Relaxed structures from a DFT study of these cases:
- an N vacancy with added F near the interface of Si3N4 on the polar faces of GaN
- an N vacancy near the interface of Si3N4 on the polar faces of GaN

They can include metastable forms and reference structures, such as a clean host or a free molecule. Learned potentials proposed many of the starting structures, and made any amorphous part.

A periodic cell (FGa75H21N145Si50), relaxed in r2SCAN:
292
Lattice="11.4786 0 0 -0.4415 11.4701 0 -0.2932 -0.2245 23.9293" pbc="T T T"
H 7.233 10.306 0.011
N 10.16 1.224 0.44
N 0.032 6.621 0.546
N 9.187 4.398 0.682
N 1.681 0.425 0.838
N 6.992 1.96 0.794
N 3.84 2.705 0.836
N 0.763 3.557 0.835
N 6.133 4.975 0.762
N 2.159 8.85 0.831
N 10.534 9.629 0.782
N 4.306 11.079 0.77
N 3.051 5.769 0.863
N 8.301 7.35 0.92
N 5.258 8.071 0.89
N 7.413 10.398 1.001
Ga 8.736 2.492 1.248
Ga 10.13 7.833 1.347
Ga 9.227 10.967 1.313
Ga 6.527 0.269 1.445
Ga 3.37 0.892 1.448
Ga 0.399 1.672 1.363
Ga 5.691 3.165 1.407
Ga 10.952 4.866 1.42
Ga 4.747 6.254 1.411
Ga 1.78 7.023 1.371
Ga 0.834 10.177 1.388
Ga 2.582 4.077 1.466
Ga 7.846 5.555 1.457
Ga 3.909 9.332 1.489
Ga 6.993 8.61 1.551
N 0.343 1.738 3.34
N 8.786 2.501 3.268
N 10.957 4.829 3.339
N 10.093 7.844 3.309
N 9.208 10.935 3.294
N 6.519 0.194 3.397
N 3.459 0.943 3.401
N 5.64 3.255 3.365
N 2.556 3.999 3.409
N 7.864 5.545 3.378
N 4.798 6.312 3.381
N 1.678 7.087 3.353
N 3.891 9.362 3.408
N 0.8 10.12 3.362
N 6.988 8.611 3.456
Ga 1.667 0.446 3.992
Ga 10.078 1.233 3.995
Ga 7 1.994 3.958
Ga 3.886 2.73 4.027
Ga 0.788 3.507 4.005
Ga 9.202 4.264 3.983
Ga 6.087 5.026 4.013
Ga 3.007 5.804 3.987
Ga -0.067 6.599 4.02
Ga 8.337 7.333 4.014
Ga 5.211 8.081 4.049
Ga 2.103 8.858 4.027
Ga 10.515 9.644 3.977
Ga 7.443 10.427 4.002
Ga 4.329 11.155 4.053
N 6.987 1.989 5.928
N 9.2 4.274 5.934
N 10.504 9.646 5.937
N 1.661 0.454 5.967
N 10.072 1.221 5.96
N 3.877 2.741 5.977
N 0.782 3.514 5.962
N 6.087 5.03 5.952
N 2.989 5.807 5.953
N -0.092 6.585 5.965
N 8.318 7.344 5.954
N 5.196 8.096 5.981
N 2.098 8.874 5.978
N 7.434 10.419 5.953
N 4.32 11.16 5.995
Ga 6.537 0.211 6.596
Ga 3.42 0.963 6.623
Ga 0.356 1.734 6.632
Ga 8.743 2.494 6.587
Ga 5.649 3.242 6.589
Ga 2.551 4.022 6.604
Ga 10.959 4.799 6.611
Ga 7.858 5.546 6.551
Ga 4.756 6.298 6.59
Ga 1.677 7.086 6.614
Ga 10.078 7.879 6.607
Ga 6.973 8.63 6.56
Ga 3.865 9.373 6.608
Ga 0.776 10.15 6.636
Ga 9.195 10.909 6.619
N 8.736 2.503 8.54
N 5.635 3.234 8.54
N 7.843 5.55 8.481
N 4.75 6.287 8.534
N 6.948 8.641 8.495
N 3.85 9.364 8.546
N 6.517 0.204 8.557
N 3.41 0.965 8.578
N 0.36 1.738 8.608
N 2.544 4.018 8.562
N 10.968 4.818 8.571
N 1.665 7.091 8.564
N 10.064 7.91 8.553
N 0.769 10.147 8.614
N 9.191 10.909 8.583
Ga 9.18 4.309 9.13
Ga 6.091 5.017 9.147
Ga 8.279 7.351 9.079
Ga 5.191 8.084 9.119
Ga 10.058 1.232 9.202
Ga 6.97 1.986 9.188
Ga 3.865 2.748 9.215
Ga 2.976 5.801 9.197
Ga -0.113 6.638 9.213
Ga 2.098 8.864 9.232
Ga 7.411 10.402 9.177
Ga 4.289 11.145 9.174
Ga 1.671 0.443 9.293
Ga 0.8 3.527 9.257
Ga 10.5 9.662 9.33
N 8.215 7.357 10.958
N 5.172 8.046 11.048
N 10.034 1.257 11.142
N 9.182 4.36 11.057
N 6.09 4.977 11.098
N 2.962 5.799 11.138
N 7.395 10.403 11.142
N 4.251 11.102 11.113
N 6.979 1.973 11.16
N 3.861 2.75 11.169
N -0.155 6.723 11.162
N 2.113 8.84 11.192
N 1.68 0.427 11.279
N 0.79 3.551 11.263
N 10.494 9.721 11.387
Ga 6.453 0.165 11.707
Ga 8.759 2.59 11.709
Ga 10.935 4.917 11.673
Ga 7.821 5.617 11.684
Ga 4.754 6.254 11.699
Ga 6.919 8.594 11.652
Ga 3.9 9.295 11.746
Ga 5.634 3.213 11.764
Ga 1.652 7.063 11.826
Ga 3.457 0.962 11.871
Ga 0.318 1.722 11.863
Ga 2.58 4.053 11.928
Ga 9.842 7.927 11.933
Ga 9.09 11.014 11.869
Ga 0.89 10.097 12.022
H 3.753 1.116 13.447
H 0.186 1.525 13.402
N 6.11 0.009 13.544
N 6.89 8.318 13.542
N 8.99 3.005 13.561
N 10.826 5.328 13.63
N 8.077 5.805 13.602
N 4.995 6.097 13.596
N 4.107 8.715 13.747
N 2.967 4.229 13.799
N 1.681 7.02 13.784
N 9.04 0.018 13.917
N 5.587 3.131 13.854
Si 8.376 7.513 13.925
H -0.024 4.595 14.038
N 1.627 9.804 13.962
H 6.562 3.381 14.06
Si 9.156 4.64 14.103
F 10.934 8.188 14.125
H 4.363 9.653 14.095
Si 5.483 7.6 14.191
Si 4.566 4.635 14.348
H 0.441 2.686 14.419
Si 0.142 6.754 14.43
Si 2.499 8.359 14.489
H 9.341 10.993 14.461
Si 5.609 1.335 14.574
Si 6.977 11.191 14.602
Si 8.856 1.741 14.7
N 0.555 3.424 15.122
Si 0.94 10.591 15.246
N 7.276 1.391 15.263
Si 2.2 3.87 15.269
N 1.551 0.804 15.5
N 8.584 7.908 15.709
N 10.71 10.638 15.665
N 9.231 4.356 15.762
N 4.687 0.441 15.908
N 10.118 1.833 15.903
N 3.399 2.715 15.855
N 5.752 7.634 15.898
N 6.633 10.172 15.904
N 4.741 4.811 16.079
N -0.287 6.701 16.089
Si 10.629 3.456 16.169
N 2.869 8.033 16.184
Si -0.078 0.796 16.271
Si 3.05 1.154 16.287
H 9.09 5.129 16.4
N 1.989 5.212 16.415
Si 7.121 8.579 16.375
Si 9.856 7.562 16.845
Si 4.445 7.914 16.916
N 1.337 10.021 16.892
Si 5.315 10.847 16.912
Si 4.573 3.322 16.982
H 6.457 2.045 17.057
Si 3.495 5.377 17.2
Si 0.554 5.669 17.226
Si -0.322 10.186 17.286
N 4.304 9.563 17.544
N -0.377 4.15 17.634
Si 2.559 9.152 17.601
N 5.733 2.344 17.717
H 6.836 6.015 17.811
N 2.616 1.338 17.931
N 10.354 8.885 17.91
N -0.118 0.302 17.993
N 9.418 6.423 18.049
N 4.116 6.674 18.103
N 7.154 8.743 18.108
N 6.899 0.105 18.162
N 3.536 3.986 18.202
H 2.069 0.6 18.347
H 8.761 2.099 18.643
N 0.643 6.699 18.626
Si 7.953 5.968 18.767
Si 2.7 2.719 18.938
Si 7.417 10.336 18.854
Si 5.956 1.255 19.146
N 9.649 2.168 19.134
Si 10.076 3.844 19.068
N 8.377 4.406 19.323
N 2.14 8.825 19.332
Si 10.391 0.656 19.417
Si 10.58 6.482 19.36
N 9.019 10.638 19.486
Si 10.148 9.264 19.617
Si 6.538 8.107 19.685
Si 4.311 6.258 19.829
N 5.009 -0.076 19.942
N 1.32 3.013 19.963
Si 1.637 7.249 19.967
N 3.831 2.287 20.127
N 10.934 4.949 20.08
N 5.457 4.882 20.17
N 7.527 6.84 20.22
N 2.603 5.846 20.29
N 9.925 7.745 20.3
N 4.933 7.909 20.259
N 6.672 9.733 20.288
N 6.427 2.457 20.367
Si 7.135 4.028 20.432
N 2.168 0.302 20.505
Si 1.141 4.636 20.618
N 0.003 9.866 20.575
Si 1.748 10.047 20.572
Si 3.803 0.724 20.791
Si 4.921 3.347 20.758
Si 4.813 9.719 20.787
N 11.014 0.915 21.134
Si 1.153 1.58 21.053
H -0.365 10.67 21.099
Si 8.716 7.351 21.455
H 0.185 8.22 21.529
N 0.727 7.357 21.58
N 3.169 9.861 21.662
Si 7.287 10.073 21.896
N 8.387 0.265 22.128
N 7.379 4.293 22.171
N 0.786 4.815 22.324
N 8.228 8.725 22.303
N 4.536 3.621 22.414
N 9.562 6.012 22.357
N 5.558 10.134 22.386
H 7.58 0.804 22.465
N 4.099 0.924 22.469
Si 9.819 1.243 22.495
N 1.69 2.286 22.537
N 10.133 3.019 22.515
H 5.508 6.11 22.56
Si -0.149 6.226 22.655
Si 8.982 4.383 22.836
Si 5.8 4.713 22.942
Si 4.075 10.811 22.949
Si 3.443 2.391 23.044
Si 0.392 3.336 23.043
H 1.919 8.621 23.738
H 10.169 9.387 23.69
H 7.957 7.277 23.838
H 5.001 7.9 23.799

A periodic cell (FGa75H21N145Si50), relaxed in r2SCAN:
292
Lattice="11.4786 0 0 -0.4415 11.4701 0 -0.2932 -0.2245 23.9293" pbc="T T T"
H 7.274 10.29 0.023
N 10.163 1.229 0.444
N 0.033 6.628 0.538
N 9.183 4.403 0.683
N 1.692 0.429 0.841
N 6.998 1.961 0.797
N 3.84 2.711 0.841
N 0.763 3.566 0.835
N 6.136 4.976 0.764
N 2.175 8.853 0.831
N 10.546 9.633 0.784
N 4.306 11.088 0.784
N 3.064 5.773 0.863
N 8.311 7.353 0.928
N 5.273 8.075 0.897
N 7.427 10.399 1.014
Ga 8.743 2.496 1.254
Ga 9.241 10.97 1.323
Ga 6.537 0.267 1.447
Ga 0.409 1.676 1.357
Ga 5.697 3.167 1.409
Ga 10.951 4.873 1.418
Ga 4.759 6.258 1.416
Ga 1.788 7.025 1.36
Ga 10.141 7.838 1.35
Ga 0.849 10.179 1.388
Ga 3.378 0.898 1.459
Ga 2.587 4.083 1.465
Ga 7.85 5.558 1.461
Ga 3.925 9.334 1.495
Ga 7.007 8.61 1.564
N 0.368 1.733 3.336
N 8.809 2.498 3.272
N 10.978 4.826 3.339
N 1.706 7.083 3.348
N 10.119 7.841 3.312
N 9.234 10.93 3.302
N 6.549 0.188 3.402
N 3.487 0.941 3.408
N 5.668 3.254 3.369
N 2.583 3.995 3.407
N 7.889 5.544 3.381
N 4.83 6.31 3.386
N 3.924 9.356 3.414
N 0.828 10.116 3.361
N 7.018 8.606 3.467
Ga 1.695 0.442 3.991
Ga 10.105 1.228 3.996
Ga 7.026 1.988 3.962
Ga 3.916 2.727 4.028
Ga 0.815 3.501 3.996
Ga 9.222 4.261 3.986
Ga 6.119 5.023 4.024
Ga 3.038 5.8 3.98
Ga -0.038 6.595 4.016
Ga 8.367 7.328 4.022
Ga 2.135 8.855 4.022
Ga 10.545 9.64 3.981
Ga 7.472 10.42 4.016
Ga 5.246 8.076 4.062
Ga 4.359 11.15 4.057
N 7.028 1.976 5.934
N 9.233 4.266 5.939
N 3.046 5.794 5.943
N 10.549 9.636 5.941
N 1.707 0.444 5.964
N 10.111 1.208 5.962
N 3.926 2.732 5.978
N 0.829 3.496 5.951
N 6.143 5.023 5.966
N -0.044 6.572 5.961
N 8.368 7.336 5.963
N 5.252 8.086 5.997
N 2.15 8.867 5.97
N 7.477 10.402 5.97
N 4.365 11.15 6
Ga 6.582 0.198 6.604
Ga 3.467 0.954 6.622
Ga 0.399 1.717 6.625
Ga 8.784 2.481 6.591
Ga 5.698 3.235 6.596
Ga 2.599 4.011 6.593
Ga 11.002 4.777 6.587
Ga 7.91 5.551 6.58
Ga 4.808 6.287 6.598
Ga 1.737 7.074 6.589
Ga 10.128 7.867 6.61
Ga 7.031 8.611 6.594
Ga 3.916 9.361 6.611
Ga 0.827 10.138 6.631
Ga 9.24 10.896 6.628
N 8.786 2.482 8.544
N 5.699 3.231 8.549
N 2.606 4 8.548
N 11.023 4.771 8.536
N 7.919 5.572 8.523
N 4.822 6.271 8.542
N 1.755 7.074 8.527
N 7.034 8.609 8.542
N 3.919 9.345 8.549
N 6.574 0.182 8.566
N 3.471 0.953 8.579
N 0.412 1.705 8.598
N 10.152 7.887 8.556
N 0.838 10.131 8.605
N 9.248 10.883 8.595
Ga 9.238 4.288 9.125
Ga -0.014 6.581 9.137
Ga 5.259 8.067 9.135
Ga 10.11 1.208 9.208
Ga 7.02 1.967 9.195
Ga 3.927 2.738 9.212
Ga 0.863 3.491 9.228
Ga 6.167 5.012 9.164
Ga 3.047 5.78 9.187
Ga 8.395 7.361 9.173
Ga 2.162 8.843 9.222
Ga 7.469 10.385 9.202
Ga 4.344 11.128 9.176
Ga 1.732 0.425 9.288
Ga 10.576 9.642 9.33
N 9.237 4.331 11.05
N 0.029 6.577 11.041
N 6.203 4.984 11.125
N 3.063 5.762 11.125
N 8.445 7.413 11.103
N 5.261 8.027 11.066
N 4.3 11.079 11.114
N 10.081 1.223 11.152
N 7.019 1.951 11.162
N 3.934 2.742 11.168
N 0.866 3.483 11.218
N 2.173 8.813 11.177
N 7.445 10.384 11.171
N 1.749 0.409 11.278
N 10.592 9.693 11.37
Ga 11.015 4.826 11.626
Ga 6.497 0.147 11.725
Ga 8.796 2.561 11.709
Ga 7.939 5.651 11.686
Ga 4.837 6.231 11.704
Ga 7.005 8.579 11.702
Ga 3.952 9.266 11.747
Ga 5.702 3.214 11.777
Ga 1.755 7.014 11.806
Ga 3.521 0.955 11.854
Ga 0.375 1.687 11.854
Ga 2.627 4.025 11.909
Ga 10.257 7.825 11.95
Ga 9.147 10.967 11.885
Ga 0.953 10.082 12.014
H 0.21 1.524 13.392
N 6.079 -0.01 13.548
H 3.814 1.135 13.455
N 8.879 3.024 13.557
N 10.851 5.145 13.554
N 8.262 5.96 13.594
N 4.98 6.057 13.608
N 6.757 8.276 13.58
F 9.107 8.844 13.555
N 1.551 7.02 13.738
N 2.924 4.216 13.789
N 3.993 8.678 13.757
N 8.984 0.064 13.939
N 5.556 3.129 13.857
H 0.021 4.478 14
N 1.489 9.758 13.971
H 6.524 3.362 14.108
Si 9.197 4.642 14.073
Si -0.139 6.829 14.105
Si 8.189 7.577 14.148
H 4.245 9.605 14.135
Si 5.357 7.578 14.219
Si 4.519 4.607 14.354
H 0.427 2.633 14.464
Si 2.364 8.314 14.492
H 9.285 11.042 14.483
Si 5.526 1.318 14.551
Si 6.929 11.209 14.632
Si 8.773 1.766 14.712
N 0.531 3.369 15.169
N 7.195 1.401 15.281
Si 2.151 3.884 15.265
Si 0.851 10.587 15.252
N 1.489 0.795 15.494
N 9.194 4.374 15.734
N 10.626 10.651 15.671
N 8.428 7.896 15.831
N 4.611 0.437 15.9
N 10.047 1.853 15.906
N 3.343 2.72 15.853
N -0.411 6.824 15.919
N 5.641 7.644 15.923
N 6.554 10.183 15.925
N 4.68 4.813 16.085
Si 10.584 3.468 16.168
N 2.766 8.044 16.192
Si -0.145 0.816 16.265
Si 2.983 1.159 16.282
N 1.931 5.25 16.376
H 9.067 5.161 16.356
Si 6.983 8.6 16.445
Si 9.791 7.597 16.845
Si 4.333 7.925 16.929
N 1.249 10.035 16.898
Si 5.233 10.864 16.92
Si 4.509 3.326 16.985
H 6.384 2.044 17.053
Si 0.474 5.779 17.1
Si 3.419 5.381 17.198
Si -0.404 10.211 17.293
N 4.214 9.579 17.545
N 11.049 4.228 17.597
Si 2.472 9.176 17.603
N 5.664 2.344 17.719
H 6.787 6.046 17.819
N 2.559 1.341 17.931
N 10.264 8.92 17.917
N -0.182 0.329 17.992
N 9.376 6.445 18.041
N 4.033 6.681 18.107
N 6.83 0.115 18.171
N 3.464 3.991 18.197
N 7.056 8.763 18.151
H 2.01 0.603 18.345
N 0.583 6.762 18.547
H 8.718 2.149 18.665
Si 7.91 5.996 18.768
Si 2.644 2.721 18.939
Si 7.348 10.357 18.878
Si 10.046 3.893 19.039
N 9.624 2.214 19.122
Si 5.896 1.269 19.151
N 8.338 4.434 19.318
Si 10.547 6.516 19.332
N 2.084 8.848 19.335
Si 10.338 0.689 19.417
N 8.956 10.672 19.497
Si 10.085 9.292 19.628
Si 6.48 8.118 19.72
Si 4.251 6.267 19.826
Si 1.578 7.265 19.923
N 4.961 -0.068 19.956
N 1.269 3.021 19.963
N 3.788 2.297 20.127
N 10.913 4.99 20.056
N 5.406 4.898 20.165
N 7.485 6.854 20.231
N 2.533 5.854 20.261
N 9.879 7.763 20.293
N 4.873 7.915 20.273
N 6.621 9.747 20.316
N 6.385 2.476 20.36
Si 7.1 4.043 20.426
N 2.123 0.313 20.514
Si 1.102 4.652 20.604
N -0.052 9.886 20.583
Si 1.696 10.057 20.587
Si 3.758 0.735 20.801
Si 4.88 3.362 20.755
Si 4.762 9.731 20.805
N 10.97 0.93 21.133
Si 1.112 1.594 21.056
H -0.414 10.7 21.097
N 0.683 7.367 21.548
Si 8.683 7.364 21.458
H 0.137 8.228 21.507
N 3.121 9.871 21.679
Si 7.246 10.087 21.914
N 8.351 0.278 22.152
N 7.356 4.3 22.167
N 0.757 4.826 22.314
N 8.194 8.738 22.31
N 4.511 3.63 22.416
N 9.536 6.024 22.357
N 5.516 10.137 22.405
H 7.554 0.813 22.518
N 4.066 0.932 22.476
Si 9.793 1.253 22.501
N 1.666 2.297 22.537
N 10.113 3.029 22.519
H 5.486 6.114 22.566
Si -0.174 6.237 22.642
Si 8.962 4.392 22.833
Si 5.782 4.717 22.944
Si 3.421 2.4 23.049
Si 0.373 3.35 23.043
Si 4.041 10.821 22.963
H 1.941 8.631 23.738
H 10.184 9.395 23.692
H 7.964 7.28 23.846
H 5.02 7.907 23.806

A periodic cell (FGa75H21N145Si50, charge +2), relaxed in r2SCAN:
292
Lattice="11.4786 0 0 -0.4415 11.4701 0 -0.2932 -0.2245 23.9293" pbc="T T T"
H 7.274 10.294 0.021
N 10.143 1.236 0.448
N 0.013 6.638 0.559
N 9.164 4.411 0.688
N 1.674 0.442 0.841
N 6.98 1.978 0.791
N 3.827 2.725 0.835
N 0.742 3.572 0.849
N 6.115 4.993 0.761
N 2.155 8.866 0.833
N 10.528 9.644 0.79
N 4.286 11.11 0.765
N 3.043 5.787 0.865
N 8.293 7.366 0.937
N 5.255 8.091 0.894
N 7.41 10.412 1.014
Ga 8.723 2.507 1.255
Ga 9.223 10.98 1.327
Ga 6.519 0.283 1.434
Ga 0.39 1.684 1.365
Ga 5.681 3.181 1.408
Ga 10.932 4.883 1.429
Ga 4.737 6.276 1.414
Ga 1.774 7.041 1.37
Ga 10.121 7.852 1.361
Ga 0.832 10.192 1.388
Ga 3.36 0.913 1.455
Ga 2.57 4.097 1.466
Ga 7.831 5.572 1.463
Ga 3.908 9.354 1.484
Ga 6.987 8.624 1.565
N 0.352 1.753 3.342
N 8.792 2.517 3.272
N 10.962 4.846 3.348
N 10.102 7.86 3.323
N 9.218 10.95 3.306
N 6.531 0.21 3.393
N 3.471 0.961 3.404
N 5.652 3.274 3.368
N 2.567 4.014 3.41
N 7.871 5.562 3.385
N 4.811 6.329 3.386
N 1.689 7.102 3.357
N 3.907 9.379 3.407
N 0.811 10.135 3.365
N 7 8.624 3.471
Ga 1.68 0.463 3.982
Ga 10.088 1.251 3.99
Ga 7.01 2.008 3.953
Ga 3.9 2.747 4.023
Ga 0.8 3.521 3.995
Ga 9.206 4.279 3.983
Ga 6.099 5.042 4.017
Ga 3.022 5.819 3.979
Ga -0.054 6.616 4.018
Ga 8.349 7.347 4.02
Ga 2.122 8.876 4.015
Ga 10.529 9.66 3.978
Ga 7.452 10.442 4.001
Ga 4.344 11.171 4.048
Ga 5.224 8.097 4.052
N 7.016 2.003 5.932
N 9.222 4.289 5.94
N 10.534 9.662 5.949
N 1.694 0.472 5.96
N 10.097 1.24 5.96
N 3.911 2.758 5.979
N 0.814 3.524 5.957
N 6.123 5.047 5.965
N 3.028 5.82 5.951
N -0.06 6.599 5.974
N 8.351 7.358 5.971
N 5.231 8.11 5.992
N 2.137 8.89 5.972
N 7.458 10.431 5.959
N 4.351 11.175 5.998
Ga 6.567 0.228 6.59
Ga 3.454 0.981 6.607
Ga 0.386 1.744 6.613
Ga 8.769 2.509 6.584
Ga 5.683 3.258 6.586
Ga 2.585 4.036 6.588
Ga 10.987 4.802 6.584
Ga 7.892 5.563 6.559
Ga 4.792 6.313 6.59
Ga 1.722 7.101 6.585
Ga 10.111 7.892 6.6
Ga 7.007 8.643 6.562
Ga 3.901 9.388 6.601
Ga 0.82 10.168 6.607
Ga 9.219 10.93 6.598
N 8.777 2.521 8.549
N 5.689 3.254 8.549
N 7.901 5.575 8.511
N 4.808 6.301 8.547
N 1.734 7.106 8.543
N 7.006 8.647 8.518
N 6.565 0.217 8.563
N 3.462 0.984 8.57
N 0.402 1.738 8.596
N 2.594 4.031 8.555
N 11.013 4.809 8.55
N 10.126 7.92 8.582
N 3.905 9.376 8.55
N 0.838 10.169 8.594
N 9.223 10.932 8.571
Ga 9.233 4.317 9.132
Ga -0.025 6.607 9.125
Ga 8.329 7.369 9.087
Ga 5.243 8.099 9.12
Ga 10.1 1.25 9.189
Ga 7.015 1.999 9.191
Ga 3.92 2.764 9.194
Ga 0.85 3.521 9.219
Ga 6.148 5.032 9.15
Ga 3.034 5.81 9.178
Ga 2.153 8.878 9.212
Ga 10.565 9.723 9.24
Ga 7.453 10.417 9.177
Ga 4.337 11.163 9.156
Ga 1.73 0.465 9.269
N 8.353 7.396 11.031
N 10.083 1.26 11.136
N 9.259 4.368 11.077
N 6.184 5.01 11.121
N 3.026 5.808 11.131
N -0.028 6.66 11.1
N 5.259 8.062 11.065
N 4.302 11.119 11.101
N 7.03 1.985 11.177
N 3.93 2.771 11.16
N 0.847 3.53 11.224
N 2.17 8.849 11.185
N 7.445 10.406 11.158
N 1.75 0.445 11.271
N 10.575 9.768 11.344
Ga 10.108 7.936 11.5
Ga 6.498 0.177 11.713
Ga 8.812 2.59 11.714
Ga 11.025 4.884 11.671
Ga 7.921 5.629 11.697
Ga 4.819 6.268 11.683
Ga 6.997 8.609 11.684
Ga 3.961 9.313 11.723
Ga 3.526 0.985 11.839
Ga 0.371 1.716 11.842
Ga 5.698 3.24 11.771
Ga 1.729 7.073 11.81
Ga 2.621 4.047 11.864
Ga 9.129 11.032 11.866
Ga 0.964 10.129 12.003
H 0.22 1.494 13.377
N 6.087 -0.027 13.539
H 3.873 1.167 13.454
F 9.699 8.109 13.528
N 9.034 2.996 13.571
N 8.307 5.845 13.6
N 4.989 6.11 13.592
N 6.946 8.26 13.578
N 11.038 5.152 13.681
N 4.118 8.751 13.743
N 2.891 4.243 13.76
N 1.628 7.123 13.756
N 9.014 0.018 13.93
N 5.548 3.168 13.855
H 0.044 4.27 13.922
N 1.567 9.809 13.952
H 6.508 3.412 14.124
Si 9.3 4.604 14.123
H 4.394 9.693 14.074
Si 8.302 7.435 14.176
Si 5.468 7.615 14.2
Si 4.501 4.651 14.312
Si 5.522 1.318 14.531
H 0.4 2.463 14.527
Si 2.492 8.423 14.476
H 9.306 10.994 14.484
Si 6.944 11.213 14.617
Si 8.816 1.738 14.711
Si 0.604 6.258 14.741
N 7.216 1.415 15.23
N 0.532 3.228 15.197
Si 2.151 3.738 15.196
Si 0.88 10.554 15.261
N 1.5 0.754 15.512
N 10.659 10.584 15.694
N 3.356 2.677 15.81
N 9.255 4.335 15.78
N 8.511 7.894 15.828
N 4.633 0.427 15.901
N 5.719 7.643 15.909
N 6.591 10.189 15.916
N 10.041 1.776 15.957
N 4.578 4.856 16.038
N 1.744 5.298 16.143
N -0.348 6.743 16.086
Si 10.599 3.375 16.228
N 2.827 8.009 16.157
Si -0.135 0.75 16.299
Si 2.999 1.121 16.294
H 9.106 5.104 16.421
Si 7.05 8.615 16.44
Si 9.824 7.577 16.909
Si 4.395 7.923 16.909
N 1.298 9.982 16.899
Si 5.263 10.867 16.919
Si 4.429 3.378 16.973
H 6.331 2.152 17.056
Si 3.313 5.468 17.081
Si 0.395 5.657 17.29
Si -0.349 10.165 17.326
N 4.252 9.564 17.53
Si 2.519 9.137 17.636
N 5.59 2.405 17.718
N 11.066 4.123 17.674
H 6.817 6.036 17.807
N 2.535 1.359 17.918
N -0.154 0.282 18.019
N 10.318 8.88 17.959
N 3.251 4.056 18.072
N 9.403 6.409 18.081
N 3.978 6.689 18.072
N 7.094 8.774 18.142
N 6.83 0.144 18.16
H 2.024 0.609 18.361
N 0.601 6.689 18.648
H 8.706 2.093 18.686
Si 7.914 5.974 18.788
Si 2.576 2.747 18.919
Si 7.348 10.374 18.879
Si 5.864 1.289 19.137
N 9.608 2.163 19.149
Si 10.022 3.837 19.122
N 8.329 4.405 19.33
N 2.08 8.829 19.349
Si 10.348 0.654 19.446
Si 10.536 6.494 19.421
N 8.959 10.65 19.503
Si 6.484 8.123 19.712
Si 10.089 9.281 19.662
Si 4.243 6.261 19.808
N 4.93 -0.053 19.919
N 1.236 3.017 19.983
Si 1.596 7.255 20.002
N 3.774 2.337 20.06
N 5.389 4.891 20.109
N 10.885 4.955 20.109
N 7.48 6.851 20.229
N 4.869 7.913 20.231
N 2.554 5.848 20.309
N 9.868 7.76 20.333
N 6.603 9.758 20.301
N 6.361 2.47 20.358
Si 7.084 4.026 20.434
N 2.111 0.325 20.496
Si 1.094 4.642 20.65
N -0.048 9.878 20.606
Si 1.697 10.067 20.591
Si 4.857 3.377 20.744
Si 3.741 0.772 20.764
Si 4.747 9.744 20.79
Si 1.095 1.586 21.077
H -0.413 10.682 21.136
N 10.964 0.912 21.155
Si 8.657 7.363 21.485
H 0.145 8.233 21.541
N 0.677 7.363 21.585
N 3.111 9.875 21.669
Si 7.222 10.1 21.911
N 8.334 0.284 22.146
N 7.335 4.302 22.164
N 0.743 4.83 22.346
N 8.158 8.743 22.31
N 4.054 0.957 22.439
N 4.487 3.648 22.399
N 9.517 6.027 22.375
N 5.496 10.157 22.384
H 7.533 0.826 22.497
Si 9.774 1.252 22.518
N 1.651 2.304 22.544
N 10.095 3.029 22.52
H 5.471 6.119 22.542
Si -0.192 6.239 22.681
Si 8.941 4.392 22.843
Si 5.761 4.727 22.945
Si 4.024 10.844 22.945
Si 3.406 2.414 23.047
Si 0.352 3.348 23.061
H 1.918 8.638 23.74
H 10.169 9.406 23.698
H 5.005 7.92 23.804
H 7.945 7.293 23.855
